Computed values

Formula & Case & Functional & Lateral strain ε$_{lat}$ (in-plane) [%] \\
\hline
CoNiO4 & sheet, +1% uniaxial strain along a shortest lattice vector & DFT-PBEsol & -0.277 \\